Calculated properties

RbRuF₆, (112̄0) slab, roughly 8 Å in thickness, outermost F sites occupied by Cl / r2SCAN / ionisation energy: 7.8 eV
CaHgO₂ (#194), (112̄0) surface, 8.9 Å slab / PBEsol / ionisation energy: 4.7 eV